{"formula": "gaseous TeCl(NEt2)", "case": "name: chloro(diethylamido)tellurium", "xc": "ωB97M-V//ωB97X-D3(BJ)", "Te 5p character of the orbital vacated on vertical ionization [%]": 83, "Cl 3p character of the orbital vacated on vertical ionization [%]": 12, "RMS radius of the orbital vacated by vertical ionization [angstrom]": 1.8}